Computed values

At the HSE06 on r2SCAN geometries level, interstitial As at the 90° Shockley partial in Si in Fd-3m (Burgers vector 1/6⟨112⟩, line along ⟨110⟩, glide plane (111), core structure: glide set, with the double-period reconstruction, one defect per 15.4 Å of line) (remark: the same calculation in r2SCAN missed its lab check; the core shifts or is rebuilt, so it depends on the defects' spacing) shows a binding energy to the dislocation (positive if they attract, charge 0) of 2.91 eV.
At the r2SCAN on HSE06 geometries level, C on Al's site next to Mg on Al's site in α-Al2O3 in R-3c (charge -1, spin 1/2, about C1 symmetry, nucleus: Al with 6 O at 1.76 to 2.08 Å, 2.9 Å from the atom with the most spin) shows a quadrupole coupling eQVzz/h of ²⁷Al of -7.43 MHz and a net spin on the atom (in its Voronoi cell) of 0.005 electrons.
According to r2SCAN, a Ga atom (bonded to 6 O; 3.63 Å from the defect) at an O vacancy holding one H (charge -1; as H on metal; the missing O was bonded to 1 In and 2 Ga; nearest metals Ga at 1.8 Å, In at 2.1 Å, Ga at 2.4 Å, In at 3.0 Å and Ga at 3.6 Å) in a-InGaO (In:Ga = 1:2) (remark: such values missed their lab check; a learned potential made the glass; it may ionize in a larger cell; metals trap two of the electrons, and in HSE06 such forms are almost never as stable as charge +1) has a quadrupole coupling C_Q of ⁷¹Ga of 13.2 MHz and a field-gradient asymmetry η of 0.64.
At the PBEsol on HSE06 geometries level, Sc on Hf's site next to interstitial Li in monoclinic HfO2 in P21/c (charge +1, spin 1/2, about C1 symmetry, nucleus: Hf with 7 O at 2.03 to 2.27 Å, 2.27 Å from the atom with the most spin) shows a net spin on the atom (in its Voronoi cell) of -0.008 electrons.
At the r2SCAN level, an O atom (bonded to 3 In and 1 Zn; 3.25 Å from the defect) at interstitial H (charge -1; as H on metal; nearest metals Ga at 1.6 Å, In at 2.1 Å, In at 2.9 Å, Zn at 3.4 Å and Ga at 3.7 Å) in amorphous In-Ga-Zn-O (In:Ga:Zn = 2:1:3) (remark: not checked against measurements; a learned potential made the glass; usually not the lowest form at this charge; includes a lasting rearrangement of the glass; without the cell's charged background, about 0.2 eV higher per unit of positive charge; with the core hole its sign may differ) shows an initial-state O 1s binding-energy shift (relative to its element's mean in the defect-free film) of -0.20 eV and an initial-state O 1s binding-energy shift (relative to the same atom without the defect) of -0.15 eV.
At the HSE06 level, a magnesium atom occupying a zirconium lattice site neighboring a chlorine atom occupying an oxygen lattice site (Mg_Zr–Cl_O) in monoclinic zirconia (charge 0, spin 1/2, on the O site with 3 Zr at a mean 2.09 Å, about C1 symmetry, nucleus: Mg with 5 O at 1.95 to 2.45 Å and 1 Cl at 2.34 Å, part of the defect, 2.33 Å from the atom with the most spin) (remark: this charge is never the stable one) shows a quadrupole coupling eQVzz/h of ²⁵Mg of -7.73 MHz, a field-gradient asymmetry η of 0.49, a net spin on the atom (in its Voronoi cell) of -0.001 electrons and a net s spin on the atom (in its PAW sphere) of -0.001 electrons.
According to r2SCAN with HSE06 band edges, palladium at an interstitial site (Pd_i) in Al7BN8 in Cm, #8 (ordered alloy, at the chemical-potential limit that minimizes the defect formation energy, μ_Pd = -0.13 eV referenced to the element) (remark: a lower state may be missing; the host itself is unstable; the chemical potentials are unsure; an unsure finite-size correction; not checked against measurements) has a formation energy with Fermi level at valence band top (charge +4) of 0.26 eV and a formation energy with Fermi level at valence band top (charge +3) of 0.86 eV.
At the harmonic transition-state theory on r2SCAN+rVV10//rev-vdW-DF2 level, the step HCOOH* → HCOO* + H* on COD-precovered Ru(0001) (1.3 COD/nm²) (1.59 nm² cell, cod: 1,5-cyclooctadiene) (remark: the same calculation in rev-vdW-DF2 missed its lab check on clean surfaces' barriers) shows a log10 of the forward rate constant in s⁻¹ (200 °C) of 12.5, a log10 of the forward rate constant in s⁻¹ (300 °C) of 12.6, a log10 of the forward rate constant in s⁻¹ (400 °C) of 12.7 and a log10 of the backward rate constant in s⁻¹ (300 °C, per site at unit coverages) of 0.8.